{"formula": "reaction Ni(CH2CHCH)(Cp)* → Ni(Cp)* + CH2CHCH* on Ni/Si-terminated NiSi(111)", "xc": "RPBE//rev-vdW-DF2", "activation barrier from the adsorbed reactant [eV]": 0.26}
{"formula": "scission of SiFI2* into SiI2* and F* on the (011) face of IrSi terminated by Si (axes b < a < c)", "xc": "rev-vdW-DF2", "remark": "this method missed its lab check", "activation barrier from the adsorbed reactant [eV]": 0.44}
{"formula": "the reaction Mo(NH2)(HF)* → Mo(NH2)* + HF* on Mo/N-terminated β-Mo2N(001)", "xc": "r2SCAN+rVV10//rev-vdW-DF2", "remark": "the same calculation in rev-vdW-DF2 missed its lab check; only an estimate, as no saddle converged", "activation barrier from the adsorbed reactant [eV]": 0.33}
{"formula": "the reaction Al(C2H5)Cl* → Al(C2H5)* + Cl* on Al/Co-terminated CoAl(110)", "xc": "rev-vdW-DF2", "remark": "this method missed its lab check", "activation barrier from the adsorbed reactant [eV]": 0.12}
{"formula": "CHCHCHCHCHCH* → CHCHCHCHCHC* + H* on Ni(111)", "xc": "rev-vdW-DF2", "remark": "this method missed its lab check", "activation barrier from the adsorbed reactant [eV]": 0.60}
{"formula": "bond-breaking step CH₂C(C)C(C)CH₂O* → CH₂C(C)C(C)CH₂* + O* on oxygen-precovered ruthenium (0001), 11.8 O nm⁻²", "case": "surface cell area 1.02 nm²", "xc": "rev-vdW-DF2", "remark": "this method missed its lab check on clean surfaces' barriers", "activation barrier from the adsorbed reactant [eV]": 0.71, "reverse activation barrier from the separately adsorbed products [eV]": 1.61, "energy of the transition state less that on the clean surface, both relative to the gas [eV]": 3.57}
{"formula": "reaction Ru(Me-amd)(CO)* → Ru(Me-amd)* + CO* on Ru/Si-terminated CsCl-type RuSi(110)", "case": "Me-amd: N,N'-dimethylacetamidinate", "xc": "RPBE//rev-vdW-DF2", "activation barrier from the adsorbed reactant [eV]": 1.06}
{"formula": "the reaction Al(CH2CHCH2)I2* → Al(CH2CHCH2)I* + I* on Al/Rh-terminated RhAl(110)", "xc": "RPBE//rev-vdW-DF2", "activation barrier from the adsorbed reactant [eV]": 0.00, "energy of the transition state relative to the gas-phase reactant [eV]": -1.79}
{"formula": "dissociation of adsorbed CH₂OH into CHOH* and H* on Al-terminated Al₃Ta(110)", "xc": "optB88-vdW//rev-vdW-DF2", "remark": "the same calculation in rev-vdW-DF2 missed its lab check", "activation barrier from the adsorbed reactant [eV]": 1.64}
{"formula": "Ta(HCl)(NH)Cl* → Ta(NH)Cl* + HCl* on the N-terminated ε-TaN(101̄1) surface", "xc": "optB88-vdW//rev-vdW-DF2", "remark": "the same calculation in rev-vdW-DF2 missed its lab check; only an estimate, as no saddle converged; a reactant or product has no intact minimum", "activation barrier from the adsorbed reactant [eV]": 0.38}
{"formula": "the reaction CH3N* → CH3* + N* on Co/Si-terminated CoSi(100)", "xc": "RPBE//rev-vdW-DF2", "activation barrier from the adsorbed reactant [eV]": 1.65}
{"formula": "decomposition of chemisorbed or physisorbed NHCH₂CH₂N to surface-bound NCH₂CH₂N and H on Al/Ni-terminated NiAl(110)", "xc": "RPBE//rev-vdW-DF2", "activation barrier from the adsorbed reactant [eV]": 1.09}
{"formula": "cyclo[CH(SiH₂)CHCHCHCH]* ⟶ (Cp)* + SiH₂* on CoSi₂(111) with Si termination", "xc": "r2SCAN+rVV10//rev-vdW-DF2", "remark": "the same calculation in rev-vdW-DF2 missed its lab check", "activation barrier from the adsorbed reactant [eV]": 0.26}
{"formula": "the reaction cyclo[CCCH(O)CHCH]* → CCHCHCH(C)O* on Ir(211)", "xc": "rev-vdW-DF2", "remark": "this method missed its lab check", "activation barrier from the adsorbed reactant [eV]": 0.83}
{"formula": "reaction Ti(N(CH3)2)(Cp)* → Ti(Cp)* + N(CH3)2* on N/Ti-terminated TiN(100)", "xc": "rev-vdW-DF2", "remark": "this method missed its lab check; the saddle has no imaginary mode on a rigid slab", "activation barrier from the adsorbed reactant [eV]": 1.81}
{"formula": "CCH₂OH(ads) → CH₂C(ads) + OH(ads) on Co(0001)", "xc": "RPBE//rev-vdW-DF2", "activation barrier from the adsorbed reactant [eV]": 0.91}
{"formula": "elementary step PO* → O* + P* on the Si-terminated (011) facet of PtSi (indexed in the cell with b < a < c)", "xc": "rev-vdW-DF2", "remark": "this method missed its lab check", "activation barrier from the adsorbed reactant [eV]": 1.01}
{"formula": "cleavage of hydrogen from surface-bound CH₂CHCHCHCCH, with CHCHCHCHCCH and H both staying adsorbed, on θ-CuAl₂(001) terminated by aluminum", "xc": "r2SCAN+rVV10//rev-vdW-DF2", "remark": "the same calculation in rev-vdW-DF2 missed its lab check", "activation barrier from the adsorbed reactant [eV]": 1.48, "energy of the transition state relative to the gas-phase reactant [eV]": -2.12}
{"formula": "the reaction SiH3SiH2* → SiH3* + SiH2* on Mo(321)", "xc": "optB88-vdW//rev-vdW-DF2", "remark": "the same calculation in rev-vdW-DF2 missed its lab check; an adsorbate has partly split; the barrier may be far too high, as the path may not begin at the reactant's lowest pose", "activation barrier from the adsorbed reactant [eV]": 0.62}
{"formula": "Br atom transfer from adsorbed SiBrI₃ to the Si-terminated C54-TiSi₂(111) surface, leaving SiI₃*", "xc": "r2SCAN+rVV10//rev-vdW-DF2", "remark": "the same calculation in rev-vdW-DF2 missed its lab check; only an estimate, as no saddle converged", "activation barrier from the adsorbed reactant [eV]": 0.28, "energy of the transition state relative to the gas-phase reactant [eV]": -0.42}
{"formula": "CH₂C(CH₂)NH* → CH₂C(CH₂)N* + H* on Cu(111)", "xc": "RPBE//rev-vdW-DF2", "activation barrier from the adsorbed reactant [eV]": 1.69}
{"formula": "CH₂C(O)CCHCHC* → CHC(O)CCHCHC* + H* on Rh(211)", "xc": "rev-vdW-DF2", "remark": "this method missed its lab check", "activation barrier from the adsorbed reactant [eV]": 0.79}
{"formula": "dissociation of adsorbed CCCC into 2 adsorbed C2 on the Si-terminated tetragonal MoSi₂(112) surface", "xc": "r2SCAN+rVV10//rev-vdW-DF2", "remark": "the same calculation in rev-vdW-DF2 missed its lab check; the saddle has no imaginary mode on a rigid slab; the surface itself rearranges; the barrier may be too low, as DFT didn't follow the whole path", "activation barrier from the adsorbed reactant [eV]": 1.93}
{"formula": "reaction Hf(HN(CH3)2)(N(CH3)2)N* → Hf(N(CH3)2)N* + HN(CH3)2* on Hf/N-terminated HfN(100)", "xc": "optB88-vdW//rev-vdW-DF2", "remark": "the same calculation in rev-vdW-DF2 missed its lab check; the program warned about an electronic state", "activation barrier from the adsorbed reactant [eV]": 0.63}
{"formula": "the reaction Al(N(CH3)2)I2* → AlI2* + N(CH3)2* on Al/Sc-terminated Al3Sc(111)", "xc": "optB88-vdW//rev-vdW-DF2", "remark": "the same calculation in rev-vdW-DF2 missed its lab check", "activation barrier from the adsorbed reactant [eV]": 0.89, "energy of the transition state relative to the gas-phase reactant [eV]": -1.54}
{"formula": "decomposition of adsorbed Ir(CH₃CH(CH₂)CH₃)(CO)₃ to adsorbed Ir(CO)₃ and CH₃CH(CH₂)CH₃ species on the Al/Ir-terminated (110) surface of IrAl", "xc": "RPBE//rev-vdW-DF2", "remark": "a lower path, on which other bonds change too, may exist", "activation barrier from the adsorbed reactant [eV]": 1.38}